DFT results

Task: estimate the DFT (r2SCAN) result for GaGeRu2 (space group #225).
Answer: electronic density of states at the Fermi level N(EF) 0.48 per eV per atom

Q: What does r²SCAN+U+rVV10 shifted to the HSE06 gap give for Br6Cu2K2Mn (space group #12)?
A: The index of refraction at 589 nm for light polarized 19° from the c-axis is 1.91, the refractive index nb at 589 nm is 1.96 and the n(589 nm) at 13° from the a axis is 1.98.

Task: estimate the DFT (r2SCAN) result for Au2PtSc (space group #99).
Answer: real relative permittivity (n² − k²) at 633 nm 14 and imaginary part of the dielectric constant at a wavelength of 633 nm 15

Q: What does r²SCAN shifted to the HSE06 gap + spin-orbit coupling give for Al2Bi4Sr3 (space group #15)?
A: The n(589 nm) at 30° from the a axis is 3.82, the index of refraction at 589 nm for light polarized 29° from the c-axis is 3.99 and the refractive index nb at 589 nm is 4.10.

Task: estimate the DFT (r2SCAN) result for Ni15Sr2Zn2 (space group #166).
Answer: magnetic moment per atom 0.4 μ_B/atom

Q: What does DFT (r2SCAN) give for Al8Y3Zr (space group #156)?
A: The CIELAB lightness L* is 79, the a* coordinate in CIELAB color space is 0.00, the b* value is 1 and the CIE 1976 a,b chroma is 1.

Task: estimate the r²SCAN+U+rVV10 result for CuPuCl6 (space group C2/m).
Answer: magnetic moment per atom 0.4 μ_B/atom

Task: estimate the DFT (r2SCAN) result for Ca2LuSe3 (space group #164).
Answer: mean Bader atomic volume of calcium 13.7 Å³, mean Bader atomic volume of lutetium 15.5 Å³ and mean Bader atomic volume of selenium 34.6 Å³